Task: estimate the OFR2 result for CrTiN2 in Cm (remark: doubtful: it includes the strain energy of another functional's geometry).
Answer: energy of formation -1.3 eV/atom

Task: estimate the MACE-MPA-0 (machine-learned potential) result for K₃Na₂Br₅ in I4/mmm, No. 139.
Answer: energy of formation -1.8 eV/atom

Q: What does LAK give for GaBAl₃O₈ in Cm, No. 8 (remark: doubtful: it includes the strain energy of another functional's geometry)?
A: The energy of formation is -2.7 eV/atom.

Task: estimate the r2SCAN+D4 result for Al₂Si₄Se₁₁ in P1̄, No. 2 (remark: doubtful: it includes the strain energy of another functional's geometry).
Answer: energy of formation -0.5 eV/atom

Task: estimate the r²SCAN result for Al₃B₂As₅ in Imm2, No. 44.
Answer: energy of formation -0.3 eV/atom

Task: estimate the rev-vdW-DF2 result for Po₂As₂Se in R3̄m, No. 166.
Answer: energy of formation 0.0 eV/atom

Q: What does r²SCAN give for Mn₃Pt₇ in C2/m, No. 12 (spins ferromagnetic)?
A: The energy of formation is -0.5 eV/atom.

Task: estimate the r²SCAN result for FeCoSi in P6₃/mmc, No. 194 (remark: doubtful).
Answer: energy of formation -0.2 eV/atom

Task: estimate the r²SCAN result for GaAl₅P₄Sb₂ in Cm, No. 8.
Answer: energy of formation -0.5 eV/atom

Q: What does SCAN give for Na₂TlInI₄ in Imma, No. 74 (remark: doubtful: it includes the strain energy of another functional's geometry)?
A: The energy of formation is -1.1 eV/atom.

Task: estimate the MACE-MPA-0 (machine-learned potential) result for V₂Ni₃ in I4/mmm, No. 139.
Answer: energy of formation -0.2 eV/atom

Q: What does SevenNet-l3i5 (machine-learned potential) give for SrPdCl6 in R-3?
A: The energy of formation is -1.1 eV/atom.

Q: What does LDA give for NbWTe₅ in P2₁/m, No. 11 (remark: doubtful: it includes the strain energy of another functional's geometry)?
A: The energy of formation is -0.2 eV/atom.

Task: estimate the LDA result for Hf5Pt4Au in P4/mmm (remark: doubtful: it includes the strain energy of another functional's geometry).
Answer: energy of formation -0.8 eV/atom

Q: What does OFR2 give for Ni₃Bi in I4/mmm, No. 139?
A: The energy of formation is 0.2 eV/atom.

Task: estimate the AM05 result for YHfPt₂ in P4/mmm, No. 123 (remark: doubtful: it includes the strain energy of another functional's geometry).
Answer: energy of formation -1.1 eV/atom

Task: estimate the GGA-PBEsol result for Ba₄CuAuAs₂ in P4/mmm, No. 123.
Answer: energy of formation -0.7 eV/atom

Task: estimate the vdW-DF result for HgMoO4 in I41/a (remark: doubtful: it includes the strain energy of another functional's geometry).
Answer: energy of formation -1.8 eV/atom

Task: estimate the AM05 result for TaMo₂C₂ in R3̄m, No. 166 (remark: doubtful: it includes the strain energy of another functional's geometry).
Answer: energy of formation -0.3 eV/atom

Q: What does PET-OMat-S (machine-learned potential) give for Hf₃Fe₄Al in R3̄m, No. 166?
A: The energy of formation is -0.3 eV/atom.

Task: estimate the SevenNet-l3i5 (machine-learned potential) result for Cu₂CdGeSeS₃ in P1, No. 1.
Answer: energy of formation -0.4 eV/atom

Q: What does mBEEF give for InAlNSb in P2₁/m, No. 11 (remark: doubtful: it includes the strain energy of another functional's geometry)?
A: The energy of formation is -0.3 eV/atom.

Q: What does r2SCAN+rVV10 give for Pt₁₀PbGe in Pmmm, No. 47?
A: The energy of formation is -0.1 eV/atom.

Q: What does r²SCAN give for Co4Zn3Sn in I4/mmm?
A: The energy of formation is 0.1 eV/atom.

Task: estimate the rVV10 result for C₁₀H₇As₃ in P1̄, No. 2.
Answer: energy of formation 0.2 eV/atom

Q: What does HSE give for Au₂MnF₆ in C2/m, No. 12 (remark: doubtful: it includes the strain energy of another functional's geometry)?
A: The energy of formation is -1.5 eV/atom.

Q: What does GGA-PBEsol give for Ba6SSe3Te2 in C2/m?
A: The energy of formation is -2.0 eV/atom.

Task: estimate the PET-OMat-S (machine-learned potential) result for NbCr8 in I4/mmm.
Answer: energy of formation 0.1 eV/atom

Q: What does r²SCAN give for Au₂Ag₆Sb in Immm, No. 71?
A: The energy of formation is 0.0 eV/atom.

Task: estimate the HSE result for Fe₇Ni in Pmmm, No. 47.
Answer: energy of formation -0.1 eV/atom

Q: What does TM give for C6H18B3Cl6N3Ge3 in R3c (remark: doubtful: it includes the strain energy of another functional's geometry)?
A: The energy of formation is -0.5 eV/atom.

Task: estimate the revTPSS result for Co5Ni2Si2Ge2 in P3m1 (remark: doubtful: it includes the strain energy of another functional's geometry).
Answer: energy of formation -0.3 eV/atom